Formula; Symmetry; Case; Theory; Remark; Result
Ga2TaSbO8; Cmmm; Sn substituting for Ga, 1 in 8; r2SCAN+D3(BJ)-ATM; doubtful: the moment doesn't fit the electron count, so bands are partly filled on this k-mesh; "calculated widest gap near the Fermi level 2.233 eV; calculated gap between filled and empty levels 0.000 eV"
AsNaNiO₄; R3̄, rhombohedral; -; HISS; -; "calculated widest gap near the Fermi level 5.730 eV; calculated gap between filled and empty levels 5.730 eV; largest spin moment on one atom 1.778 μB"
CsGaSe₂; C2, monoclinic; -; HSE06; -; "calculated widest gap near the Fermi level 3.457 eV; calculated gap between filled and empty levels 3.457 eV"
MgS₇Zn₆; R3m, rhombohedral; neutral Zn vacancy defect (site 4 of 6), 42-atom supercell; TM; doubtful: the moment doesn't fit the electron count, so bands are partly filled on this k-mesh; "calculated widest gap near the Fermi level 2.079 eV; calculated gap between filled and empty levels 0.000 eV"
BiF₂O₂Y; P4̄m2, tetragonal; -; DD-RSH-CAM; -; "calculated widest gap near the Fermi level 4.099 eV; calculated gap between filled and empty levels 4.099 eV"
Ag₂O₄SiZn; Pc, monoclinic; Ir substitutional on Ag (site 2 of 2), site fraction 1/8; N12; -; "calculated widest gap near the Fermi level 0.420 eV; calculated gap between filled and empty levels 0.420 eV"
MgCd5Te6; R3; neutral Te interstitial, 24-atom cell; HISS; -; "calculated widest gap near the Fermi level 1.254 eV; calculated gap between filled and empty levels 1.254 eV"
I₃RhTe₆; R3̄c, rhombohedral; Ru substitutional on Rh, site fraction 1/4; SCAN+rVV10; -; "calculated widest gap near the Fermi level 0.908 eV; calculated gap between filled and empty levels 0.000 eV"
AgCrTiS4; P2/m; Cd substituting for Ag (site 1 of 2), 1 in 4; HSE06; -; "calculated widest gap near the Fermi level 0.261 eV; calculated gap between filled and empty levels 0.000 eV; net spin moment of the cell 13 μB; largest spin moment on one atom 2.942 μB"
FeLa₂NaO₆; R3̄, rhombohedral; neutral La vacancy defect, 30-atom supercell; r2SCANh; -; "calculated widest gap near the Fermi level 0.953 eV; calculated gap between filled and empty levels 0.450 eV; net spin moment of the cell 12 μB; largest spin moment on one atom 2.644 μB"
TiBrI2; Amm2; -; r2SCAN+D3(BJ); -; "calculated widest gap near the Fermi level 0.447 eV; calculated gap between filled and empty levels 0.447 eV"
double perovskite Ba₂InO₆Sb; -; Ta substitutional on Sb, site fraction 1/4; AM05; -; "calculated widest gap near the Fermi level 1.622 eV; calculated gap between filled and empty levels 1.622 eV"
Al₂In₅P₇; P1, triclinic; Ga substitutional on In (site 3 of 5), site fraction 1/10; SCAN0; doubtful: the cell isn't fully relaxed; "calculated widest gap near the Fermi level 3.096 eV; calculated gap between filled and empty levels 3.096 eV"
PSb₁₃Se₁₄Te₇; R3, rhombohedral; -; HSE06+D3(BJ); -; "calculated widest gap near the Fermi level 0.511 eV; calculated gap between filled and empty levels 0.511 eV"
As₂Ga₅NP₂; Imm2, orthorhombic; neutral Ga vacancy defect (next to 1 As and 3 P), 30-atom supercell; LDA; -; "calculated widest gap near the Fermi level 0.596 eV; calculated gap between filled and empty levels 0.000 eV"
S₄SnTe; -; freestanding sheet; HSE06; -; "calculated widest gap near the Fermi level 1.440 eV; calculated gap between filled and empty levels 1.440 eV"